Computed values

## δ-Al₃Pd₂
HSE12 results
density of states within about 0.2 eV of the Fermi level: 0.182 states/eV per atom

## SnZrPtSe₆ (P312)
rev-vdW-DF2 results
lowest optical phonon at the zone centre (negative if imaginary): -75.92 cm⁻¹

## Li2MnSnSe4 (I-4), +3% biaxial strain in the (110) plane
PET-OMat-S (machine-learned potential) results
energy relative to the unstrained cell: 7.001 meV/atom
mean in-plane stress, positive in tension: 1.473 GPa

## GaZnMn₂ (I4/mmm)
PBEsol results
energy of formation: 0.01 eV per atom

## AuCuCs₂Cl₂Br₄ (I4/mmm), under uniaxial strain of -3% in the [100] direction, other dimensions fixed
HSE06 results
mean electron mass: 0.43 electron masses

## GaPt₆Nb (P4/mmm)
MS2 results
density of states within about 0.2 eV of the Fermi level: 0.331 states/eV per atom

## nitrogen (Immm), under 3 GPa
LDA results
volume: 13.2 Å³ per atom

## Al₃B₃N₃SbP₂ (P31m), (0001) in-plane biaxial strain of +1.5%
PBEsol results
onset of strong absorption (10 per μm): 2.406 eV
reflectance at 589 nm: 30.39 %
refractive index at 589 nm: 3.453
extinction coefficient at 589 nm: 0.112
refractive index at 193 nm: 2.778
extinction coefficient at 193 nm: 2.108

## CoNiAs (F-43m)
WC results
energy of formation: -0.19 eV per atom

## anti-CdI2-type dititanium oxide
PBEsol+DMFT results
largest lasting moment of a d shell in the paramagnet: 0.081 μB
largest instantaneous moment of a d shell: 1.575 μB
mass enhancement of the quasiparticles: 1.221

## molybdenum mononitride (Pnma)
MS2 results
density of states within about 0.2 eV of the Fermi level: 0.396 states/eV per atom
energy relative to the P63/mmc structure: -15.28 meV/atom

## La₂SbSe (Imma)
AM05 results
remark: doubtful: it includes the strain energy of another functional's geometry
energy of formation: -1.64 eV per atom

## Cu2ZnSiS4 (Ama2)
MACE-MPA-0 (machine-learned potential) results
remark: without LO-TO splitting
top optical phonon: 488 cm⁻¹

## Mg₅CdSe₆ (P3m1)
PBEsol results
shear modulus (Hill average): 15.04 GPa
Young's modulus (Hill average): 40.90 GPa
elastic constant C11: 73.87 GPa
elastic constant C12: 38.62 GPa
elastic constant C13: 33.76 GPa

## VCsAs₂S₇ (C2)
MACE-MPA-0 (machine-learned potential) results
remark: doubtful: it relaxed to a cell whose proportions differ from the given one's by over 8%
energy of formation: -0.43 eV per atom

## SrAl6 (P4/mmm), on the lattice of SrGa6
PBEsol results
density of states within about 0.2 eV of the Fermi level: 0.344 states/eV per atom

## magnesium iron hexahydride (Fm-3m)
PBEsol results
mean electron mass: 0.87 electron masses

## Hf2ZrTiN4 (Pmmm)
HSE12s results
elastic Debye temperature: 619.7 K

## PbSrGe₂O₆ (Fm-3m), +0.75% strain applied along the [111] axis
SCAN0 results
calculated smallest direct gap: 2.911 eV

## Ru₄W₃Ta₂ (P-3m1)
HSE06 results
calculated band gap: 0.00 eV

## In₂Zn₅S₈ (I-4m2), under uniaxial strain of +1.6% in the [110] direction, other dimensions fixed
PBEsol results
hole mass (harmonic mean over directions): 0.458 m_e
energy relative to the unstrained cell: 1.129 meV/atom
uniaxial stress, positive in tension: 1.255 GPa

## SrGe₂I₆ (C2/m), (001) in-plane biaxial strain of +2%
HSE06 results
calculated band gap: 2.89 eV

## GaKSe₂ (I-42d)
LDA results
volume: 26.9 Å³ per atom

## ZnFe₂CrN (P4/mmm)
PBEsol results
density of states within about 0.2 eV of the Fermi level: 0.921 states/eV per atom
spin polarisation near the Fermi level: 3.32 %
shear modulus (Hill average): 130.9 GPa
Young's modulus (Hill average): 324.1 GPa
elastic constant C13: 113.1 GPa
elastic constant C33: 529.8 GPa